Calculated properties

r2SCAN on r2SCAN+rVV10 geometries predicts that reacted AsH3 (split into AsH2 (on Si) and H (on Si)) on pristine Si0.5Ge0.5(100) with buckled dimers in a p(2×2) arrangement (areal coverage of 0.82 per square nanometer) (remark: one random arrangement of the alloy; other products may be lower) has a change in vacuum level on adsorption (after minus before) of 0.02 eV.
r2SCAN predicts that an In atom (bonded to 5 O; 3.97 Å from the defect) at an O vacancy holding one H (charge -1; as H on metal; the missing O was bonded to 2 In, 1 Ga and 1 Zn; nearest metals In at 1.7 Å, Zn at 2.2 Å, Ga at 2.3 Å, In at 3.1 Å and Ga at 3.4 Å) in amorphous In-Ga-Zn-O (In:Ga:Zn = 2:3:1) (remark: not checked against measurements; a learned potential made the glass; it may ionize in a larger cell; metals trap two of the electrons, and in HSE06 such forms are almost never as stable as charge +1; without the cell's charged background, about 0.2 eV higher per unit of positive charge; with the core hole its sign may differ) has an In 1s binding energy shift without final-state effects, relative to the In average in the defect-free film of 0.22 eV and a defect-induced initial-state shift in the In 1s binding energy of the same atom of 0.29 eV.
RPBE//rev-vdW-DF2 gives the CF2C(O)O adsorbate on Rh(100) (remark: the same calculation in rev-vdW-DF2 missed its lab check) a ΔEf [H2O(g)/CH4(g)/HF(g)/H2(g) reference] of 5.25 eV.
r2SCAN+rVV10 predicts that a 6-atom Zn cluster on α-cristobalite SiO2(101) with 4.9 F per nm² (unreacted with the surface) (remark: this method missed its lab check; a larger cell may hold a lower, longer shape; the flat form isn't level) has an energy difference between heaped or upright and flat-lying structures (former minus latter) of -0.38 eV.
r2SCAN+rVV10 predicts that the ligand transfer F* + SiBr4 → Br* + SiFBr3, which hands Br to a top In atom (originally bonded to 3 O and 3 F) on fluorinated bixbyite In2O3(111), with 3.4 F per nm² (1.78 nm² cell) (remark: this method missed its lab check on barriers; a higher saddle may lie on the way; a lower path may exist; the barrier may be largely the molecule's release from another site) has an ETS − E_separated reactants of 0.15 eV and a backward barrier from the adsorbed product state of 1.86 eV.
PBEsol on r2SCAN geometries predicts that a recoiling O atom in InGaZnO4 (layered, Ga/Zn-ordered structure, axes b < a < c, bonded to 1 Ga and 3 In, 182-atom cell at 0 K, kicked about 3° off [001], 56° from pointing at a bonded neighbour, on a line that passes 1.7 Å from the O atom 4.5 Å ahead, one trajectory after a recoil of 15.7 eV) (remark: not checked against measurements; may be off, as a trajectory didn't conserve energy well) has an excess potential energy ΔE_pot over the pristine lattice at the trajectory's highest-energy snapshot of 10.82 eV.
HSE06 ΔSCF on r2SCAN+rVV10 geometries gives an N atom (bonded to 2 H and N, and to Ga of the surface) of intact adsorbed N2H4 on bare In0.5Ga0.5As(110) (coverage 0.69 per nm²) (remark: not checked against measurements; the alloy is an ordered stand-in) a ΔEB(N 1s) relative to N coordinated by 2 H and one N in N2H4 gas of -0.26 eV.
ωB97M-V//r2SCAN+rVV10 predicts that acetic acid adsorbed on bare anatase TiO2(001) (adsorbed as the whole molecule, 0.78 per square nanometre) (remark: the real surface's reconstruction is left out; the surface is metastable, as it has a lower form; at best metastable, as a reacted form is lower in r2SCAN+rVV10; a bond of the surface opens) has a binding energy to the surface (negative if bound) of -2.08 eV.
HSE06 (partly with r2SCAN force constants) + T-matrix gives a Ni(i) center in cubic BN (#216) (charge state q = 0) (remark: not checked against measurements) a minimum resonant phonon-scattering frequency, sharp or broad, from the phase shifts δ(ω) of 3.4 THz.
r2SCAN predicts that a Mg(Si)-Mg(Si) pair in beta-Si3N4 (minimum-energy configuration at every charge state) (remark: the pair may not be bound; the supercell may bias an open shell's anisotropy; not checked against measurements) has a strain derivative of the defect formation energy, dE_f/dε, for biaxial tension in the (001) plane, q = -3, EF at the VBM of -452 meV/%, a lowest slope of formation energy vs. tensile strain among defect orientations, uniaxial stress along [100], charge -3, Fermi level at the valence band maximum of -199 meV/% and a maximum strain derivative of the defect formation energy over orientations, uniaxial tension along [100], charge state -3, Fermi level at the VBM of -87 meV/%.
RPBE//r2SCAN+rVV10 gives the reaction O-AlEt2* + H2O → O-AlEt(OH)* + C2H6 (co-reactant's ligand exchange; following O-H* + AlEt3 → O-AlEt2* + C2H6; the grafted Al is bonded to two O of the surface) on monoclinic HfO2(001) hydroxylated to 7.6 bridging OH/nm² (simulation box cross-sectional area: 1.06 nm2) (remark: r2SCAN+rVV10 missed its lab check on barriers; the barrier may be largely the molecule's release from another site) an energy barrier relative to the adsorbed reactants of 0.69 eV, a barrier height measured from the separated reactants of 0.37 eV and a backward activation energy from the adsorbed product complex of 2.44 eV.
ωB97M-V//r2SCAN+rVV10 predicts that the etch step *OH + *OH → *O + H2O(g) (H2O forming from OH and a neighbouring OH; once the site has reacted with 2 HF) on bare m-WO3(001) surface (periodic surface cell, 1.08 nm² in area) (remark: not checked against measurements; the initial surface may have a lower form) has a ΔEr for forming the separated products of 2.06 eV and a surface reaction energy before product desorption of -0.19 eV.
HSE06 on r2SCAN geometries predicts that an O atom (bonded to 2 Ga and 1 Zn; 3.94 Å from the defect) at an O vacancy (charge +2; the missing O was bonded to 3 Ga; nearest metals Ga at 2.0 Å, Ga at 2.5 Å, Ga at 3.1 Å, Ga at 3.5 Å and Ga at 3.5 Å) in amorphous Ga-Zn-O with Ga:Zn = 2:1 (remark: such values missed their lab check; a learned potential made the glass) has an electric quadrupole coupling constant C_Q of the O-17 nucleus of 5.34 MHz.
finite-field PBEsol gives those unreacted O-H bonds that were held in place (4 per cell) around the step O-H* + SiMe3(NMe2) → O-SiMe3* + HNMe2 on OH/Si(111) at 1 ML coverage (one OH atop each surface Si) (computational cell 1.2 nm² in area) (remark: not checked against measurements; an idealized termination; the product may have lower forms; each bond is taken as a local mode) a post-reaction IR intensity summed over their stretching modes, with the field perpendicular to the surface of 43 km/mol.
RPBE on rescaled r2SCAN geometries gives sulfur trapped by the titanium vacancy in orthorhombic TiSi (#62) (S surrounded by 1 Si and 4 Ti, Si shifted off lattice sites, counting vacancy formation, S delivered from H2S with H2 evolved, removed Ti relative to pure Ti) (remark: not checked against measurements) a solution energy without ZPE correction of 3.53 eV and an energy of dissolution (r2SCAN ZPVE included) of 3.45 eV.
DD-r2SCAN predicts that a Zn(Ga) center in β-Ga2O3 (#12) (Ga site surrounded by 4 O atoms averaging 1.84 Å away, m_tot(q = 0) = 1 μB, m_tot(q = -1) = 0 μB, q = -1 not in its ground-state configuration) (remark: such barriers missed their lab check, and real ones can be far lower) has an electron capture barrier Eb (classical, CCD, initial charge state q = 0) of 0.89 eV and a Marcus barrier height for electron trapping at the defect with charge 0 of 1.07 eV.
rev-vdW-DF2 predicts that O3 on CH3-precovered Ru(0001) (5.9 CH3/nm²) (slab area 1.02 × 10⁻¹⁴ cm² per cell) (remark: includes a transfer of charge that depends on the cell, and is probably overstated; an adsorbed state may be short-lived; only a state on top of the layer, and a chemisorbed one may have been missed; it may split as it lands) has a longest intra-adsorbate O-O bond length of 1.35 Å.
r2SCAN+rVV10 gives GaMe3 adsorbed on hydroxylated α-Al2O3(0001), with 5.1 terminal OH and 5.1 bridging OH per nm² (adsorbed as the whole molecule, 0.73 per square nanometre) a deformation energy of the substrate of 0.33 eV, an adsorbate distortion energy of 0.18 eV, an interaction energy of the deformed adsorbate and surface of -1.51 eV and a change in nonlocal dispersion energy on adsorption of -0.36 eV.
r2SCAN predicts that nickel diffusion by exchange with a vacancy in cubic IrAl (#221) (substitutional on the Al site, paired with V_Al) has a Q_Bader(Ni), lowest-energy state of 0.32 e, a Ni magnetic moment in the lowest-energy configuration of 0.92 μB, a defect relaxation volume in the ground state of -9.0 Å³, a minimum Ni-Ir distance in the ground state of 2.59 Å and a minimum Ni-Al distance in the ground state of 2.93 Å.
r2SCAN+rVV10 gives a shorted ferroelectric capacitor with P4mm PbZr0.5Ti0.5O3(001) meeting the terminal Co plane of CoAl(001) at both interfaces (16 cation planes thick, ending in (Zr,Ti)O2 below and PbO above, ordered alloy, CsCl-type CoAl strained to fit the film, abrupt single-domain model, polarized toward the top interface) (remark: the same calculation in HSE06 missed its lab check; sensitive to spin) an EC − EF at the interface that the polarisation points away from of 1.42 eV, an n-type SBH (polarization into the interface) of 0.40 eV, a hole injection barrier at the electrode from which the polarization points away of 1.39 eV and a hole Schottky barrier height with polarization pointing toward the interface of 2.42 eV.
r2SCAN gives a F(i)-Ga(Ge) pair in Ge (at the measured lattice, charge 0, C1 but nearly Cs symmetry, local vibrational mode: the 2nd highest of 2) a mode frequency (harmonic) of 312 1/cm and an ω_harm (64-site cell, 1 k-point) of 312 1/cm.
r2SCAN predicts that hexagonal HfB2 (#191) (AlB2 prototype, fully relaxed shear in the (10-10)[-12-10] slip system) has a d_min(B–B) at peak stress (neighbor pairs of the unstrained lattice) of 1.66 Å, a longest B–B bond length at peak stress (bonds as defined in the unstrained crystal) of 2.21 Å, a shortest Hf–B bond length at peak stress among bonds present in the unstrained crystal of 2.44 Å and a max. Hf-B interatomic distance at max. stress (zero-strain neighbor list) of 2.61 Å.
HISS gives the Ga_Al defect near the Al2O3-on-GaN(0001) interface (depth 4.8 Å in a-Al2O3 from interface 1 with the Ga face (0001) of GaN, site with 4 O neighbours) (remark: one site in one model; shallow levels aren't counted) a most stable defect charge state with the Fermi energy at the valence-band maximum of GaN of 0.00 e and a q (EF at GaN CBM) of -2 e.
RPBE//rev-vdW-DF2 predicts that Si2Cl6 on Mo3Si(110) with Si termination and an I precoverage of 5.2 per nm² (slab area 1.35 × 10⁻¹⁴ cm² per cell) (remark: the same calculation in rev-vdW-DF2 missed its lab check on clean surfaces) has a ΔE_ads (negative for stable adsorption) of 0.39 eV.